First-principles data

formula, space group, case, theory, remark, result
WRu4Al3, I4/mmm, -2.25% uniaxial strain along [100], MACE-MPA-0 (machine-learned potential), -, softest optical mode frequency at q = 0 (negative if unstable) 115.5 cm^-1
RhPdAs, F-43m, -, PET-OMat-S (machine-learned potential), -, softest optical mode frequency at q = 0 (negative if unstable) 173.5 cm^-1
Sn5C, P-6m2, -, PBEsol, -, softest optical mode frequency at q = 0 (negative if unstable) 14.51 cm^-1
4H-SnS2, P63mc, +5.4% shear strain between [0001] and [1-100], r2SCAN+D3(BJ), -, softest optical mode frequency at q = 0 (negative if unstable) 20.73 cm^-1
ScIn2GaN4, C2/m, -1.5% biaxial strain in the (010) plane, r²SCAN, -, softest optical mode frequency at q = 0 (negative if unstable) 109.4 cm^-1; mean clamped-ion dielectric constant 8.446; zero-frequency electronic refractive index (directional average) 2.906
ScSb2, I4/mcm, -, PBEsol, -, softest optical mode frequency at q = 0 (negative if unstable) 23.68 cm^-1
Au2InGaS4, I-4, on the lattice of Ag2InGaS4, r²SCAN, -, softest optical mode frequency at q = 0 (negative if unstable) -49.39 cm^-1
TiZnGe, P-6m2, -, LDA, -, softest optical mode frequency at q = 0 (negative if unstable) 73.86 cm^-1
Ba2SnF6, Immm, -, SevenNet-0 (machine-learned potential), -, softest optical mode frequency at q = 0 (negative if unstable) -134.5 cm^-1
Zn4S3Te, P3m1, -, PBEsol, -, "softest optical mode frequency at q = 0 (negative if unstable) 39.12 cm^-1; direction-averaged lattice contribution to the thermal conductivity at room temperature 9.518 W/m-K; lattice contribution to the thermal conductivity normal to the c axis at room temperature 10.94 W/m-K; lattice thermal conductivity parallel to c (300 K) 6.681 W/m-K; κl,avg (300 K, no isotope scattering) 9.903 W/m-K"
Cu2P, Fm-3m, -, HSE06, -, softest optical mode frequency at q = 0 (negative if unstable) 136.1 cm^-1
MnMoF6, R-3, -, PET-OMat-S (machine-learned potential), -, softest optical mode frequency at q = 0 (negative if unstable) 63.42 cm^-1
Ga2AlP3, I-4m2, -0.75% isotropic strain within the (001) plane, PBEsol, -, "softest optical mode frequency at q = 0 (negative if unstable) 92.99 cm^-1; direction-averaged lattice contribution to the thermal conductivity at room temperature 46.46 W/m-K; lattice contribution to the thermal conductivity normal to the c axis at room temperature 48.75 W/m-K; κl,avg (300 K, no isotope scattering) 47.69 W/m-K"
chalcopyrite CdGeP2, -, -1% isotropic strain within the (001) plane, r²SCAN, -, softest optical mode frequency at q = 0 (negative if unstable) 64.16 cm^-1
Ba2MgO3, P-3m1, -, SG4, -, softest optical mode frequency at q = 0 (negative if unstable) 43.18 cm^-1; mean clamped-ion dielectric constant 4.480; zero-frequency electronic refractive index (directional average) 2.117; linear birefringence (e-ray index minus o-ray index) -0.005
BiGaO3, Pcca, +1.5% isotropic strain within the (010) plane, r²SCAN, -, softest optical mode frequency at q = 0 (negative if unstable) 10.72 cm^-1; mean clamped-ion dielectric constant 4.732; zero-frequency electronic refractive index (directional average) 2.175
Cu2HgPbS2Se2, Fmm2, -, PET-OMAD-S (machine-learned potential), "metallic, and in good metals electrons carry most of the heat; the lattice part leaves out scattering by electrons, so may be too high", "softest optical mode frequency at q = 0 (negative if unstable) 40.09 cm^-1; direction-averaged lattice contribution to the thermal conductivity at room temperature 1.724 W/m-K; κl,avg (300 K, no isotope scattering) 1.731 W/m-K"
Ta2PtPd, Cmmm, -, PET-MAD-S 1.6 (machine-learned potential), -, softest optical mode frequency at q = 0 (negative if unstable) 57.52 cm^-1
Cs2PtF4Cl2, I4/mmm, +2% uniaxial strain along [001], PBEsol, -, softest optical mode frequency at q = 0 (negative if unstable) 18.73 cm^-1; mean clamped-ion dielectric constant 2.742; zero-frequency electronic refractive index (directional average) 1.656; linear birefringence (e-ray index minus o-ray index) 0.123
Hf4InGa, C2/m, on the lattice of Ti4InGa, PBEsol, -, softest optical mode frequency at q = 0 (negative if unstable) 78.43 cm^-1
B4AlSb3As2, Imm2, -, PET-MAD-S 1.6 (machine-learned potential), -, softest optical mode frequency at q = 0 (negative if unstable) 77.68 cm^-1
Ta4Cu, Fmmm, -, r²SCAN, -, softest optical mode frequency at q = 0 (negative if unstable) 46.30 cm^-1
TiAlC2, P4/mmm, at the lattice parameters of HfAlC2, PBEsol, -, softest optical mode frequency at q = 0 (negative if unstable) 144.5 cm^-1
BaCaAg2Te2F2, P4mm, at 1 gigapascals, PBEsol, -, softest optical mode frequency at q = 0 (negative if unstable) 53.97 cm^-1; mean clamped-ion dielectric constant 6.915; zero-frequency electronic refractive index (directional average) 2.630